Calculated properties

AgHg2InSe4 [I-42m]; rev-vdW-DF2 (remark: without LO-TO splitting); maximum zone-center phonon frequency (no LO-TO splitting) 191 cm^-1